Calculated properties

According to GGA-PBEsol, Mg₂BN₂Br (C2/c) (under an applied pressure of 4 GPa) (remark: without LO-TO splitting) has an ω_max(Γ) of 1773 cm⁻¹.